TiGeO4 [I41/a, No. 88] / r2SCAN+rVV10+SOC / calculated smallest direct gap 3.081 eV
TlAgSe [Pnma, No. 62], under biaxial strain of -2.4% in the (010) plane / DFT (r2SCAN) / calculated smallest direct gap 0.852 eV